Calculated properties

Task: estimate the r2SCAN+rVV10 result for CaSn₃Te₄ (space group No. 139).
Answer: electron occupation of the 5s subshell per tin atom 1.9, occupied Sn 5s band center relative to the valence band maximum -6.59 eV, electron occupation of the 5p subshell per tin atom 1.9, electron occupation of the 5s subshell per tellurium atom 1.8, occupied Te 5s band center relative to the valence band maximum -11.70 eV and electron occupation of the 5p subshell per tellurium atom 4.6

Task: estimate the r2SCAN meta-GGA result for Mg₈Rh₂Cu (space group No. 12).
Answer: C44 38.6 GPa, C55 10.5 GPa, C66 48.6 GPa, C15 -19.3 GPa, C25 4.3 GPa and C35 5.5 GPa